Crystal  Symmetry  Method  Remark  Magnetization M [μ_B/atom]
SrMnSeO6  P312  r²SCAN+U  -  0.00
Sr2Co4GaSi3  P4mm  r2SCAN meta-GGA  the magnetic order is undecided  0.00